DFT results

Q: What does DFT (r2SCAN) give for NdAlO3 (R-3c)?
A: The frequency of the strongest IR mode is 439 cm-1, the integrated molar absorption coefficient of the strongest IR band is 1855 km/mol, the total IR intensity is 4443 km/mol and the highest polar longitudinal optical phonon frequency is 751 cm-1.

Task: estimate the DFT (r2SCAN) result for LiBa2ReN4 (P21/m).
Answer: frequency of the strongest IR mode 826 cm-1, integrated molar absorption coefficient of the strongest IR band 1583 km/mol, total IR intensity 6494 km/mol and highest polar longitudinal optical phonon frequency 979 cm-1

Task: estimate the DFT (r2SCAN) result for monoclinic Cu2HgS3SeSi (No. 8).
Answer: frequency of the strongest IR mode 467 cm-1, integrated molar absorption coefficient of the strongest IR band 753 km/mol, total IR intensity 2424 km/mol and highest polar longitudinal optical phonon frequency 509 cm-1

Task: estimate the r2SCAN+rVV10 and r2SCAN result for cubic Cd3HgS4 (No. 215).
Answer: frequency of the strongest IR mode 218 cm-1, integrated molar absorption coefficient of the strongest IR band 2323 km/mol, total IR intensity 2452 km/mol and highest polar longitudinal optical phonon frequency 289 cm-1

Task: estimate the r2SCAN+rVV10 and r2SCAN result for monoclinic PbC10N2H8Br2 (No. 12).
Answer: frequency of the strongest IR mode 1633 cm-1, integrated molar absorption coefficient of the strongest IR band 332 km/mol, total IR intensity 1902 km/mol and highest polar longitudinal optical phonon frequency 3198 cm-1

Task: estimate the DFT (r2SCAN) result for monoclinic AgF5Se (No. 9).
Answer: frequency of the strongest IR mode 390 cm-1, integrated molar absorption coefficient of the strongest IR band 548 km/mol, total IR intensity 2054 km/mol and highest polar longitudinal optical phonon frequency 686 cm-1

Q: What does DFT (r2SCAN) give for Sn4OF6 (P212121)?
A: The frequency of the strongest IR mode is 344 cm-1, the integrated molar absorption coefficient of the strongest IR band is 409 km/mol, the total IR intensity is 4928 km/mol and the highest polar longitudinal optical phonon frequency is 625 cm-1.

Q: What does r2SCAN and HSE06 give for RuSiP3O11 (R-3c)?
A: The frequency of the strongest IR mode is 1130 cm-1, the integrated molar absorption coefficient of the strongest IR band is 3795 km/mol, the total IR intensity is 15084 km/mol and the highest polar longitudinal optical phonon frequency is 1328 cm-1.

Q: What does r2SCAN+U and HSE06 give for monoclinic FeO7P2Sr (No. 14)?
A: The frequency of the strongest IR mode is 1104 cm-1, the integrated molar absorption coefficient of the strongest IR band is 1184 km/mol, the total IR intensity is 7295 km/mol and the highest polar longitudinal optical phonon frequency is 1205 cm-1.

Q: What does DFT (r2SCAN) give for orthorhombic Ba2Bi2O7 (No. 74)?
A: The frequency of the strongest IR mode is 308 cm-1, the integrated molar absorption coefficient of the strongest IR band is 1395 km/mol, the total IR intensity is 8812 km/mol and the highest polar longitudinal optical phonon frequency is 625 cm-1.

Task: estimate the DFT (r2SCAN) result for LaAgOS (P4/nmm).
Answer: frequency of the strongest IR mode 299 cm-1, integrated molar absorption coefficient of the strongest IR band 1295 km/mol, total IR intensity 2876 km/mol and highest polar longitudinal optical phonon frequency 539 cm-1

Q: What does DFT (r2SCAN) give for Ba5Nb2O9(O2) (C2/c)?
A: The frequency of the strongest IR mode is 283 cm-1, the integrated molar absorption coefficient of the strongest IR band is 1904 km/mol, the total IR intensity is 15405 km/mol and the highest polar longitudinal optical phonon frequency is 799 cm-1.

Q: What does DFT (r2SCAN) give for rhombohedral MgN2Zr (No. 166)?
A: The frequency of the strongest IR mode is 291 cm-1, the integrated molar absorption coefficient of the strongest IR band is 4768 km/mol, the total IR intensity is 7671 km/mol and the highest polar longitudinal optical phonon frequency is 676 cm-1.

Q: What does r2SCAN+U and HSE06 give for NiAs2O4 (P42/mbc)?
A: The frequency of the strongest IR mode is 454 cm-1, the integrated molar absorption coefficient of the strongest IR band is 1722 km/mol, the total IR intensity is 4620 km/mol and the highest polar longitudinal optical phonon frequency is 800 cm-1.

Task: estimate the r2SCAN+rVV10 and r2SCAN result for monoclinic As2Ba2Sr (No. 14).
Answer: frequency of the strongest IR mode 122 cm-1, integrated molar absorption coefficient of the strongest IR band 226 km/mol, total IR intensity 1151 km/mol and highest polar longitudinal optical phonon frequency 203 cm-1

Task: estimate the r2SCAN+U and HSE06 result for orthorhombic Ba4FeO8Ru (No. 65).
Answer: frequency of the strongest IR mode 190 cm-1, integrated molar absorption coefficient of the strongest IR band 2925 km/mol, total IR intensity 15850 km/mol and highest polar longitudinal optical phonon frequency 640 cm-1